DFT results

Ge9Si11P [Cm], middle pair | SevenNet-0 (machine-learned potential) | interaction energy of the pair (negative for attraction): 0.028 eV
Sb2SeSTe [P2/m], Ge substituting for Sb (next to 2 S, 1 Se and 3 Te), 1 in 16 | r2SCAN+rVV10 (remark: doubtful: it includes the strain energy of another functional's geometry) | substitution energy: 0.33 eV